Crystal; System; Method; Mean distance from C to 3 O neighbours (for the defect's C) [Å]; Mean distance from F to 2 Al neighbours (for the defect's F) [Å]; Net spin moment [μB]
alpha-Al2O3; C-on-Al substitution complexed with a F-on-O substitution, charge +3, C1 symmetry; r2SCAN; 1.298; 1.864; 1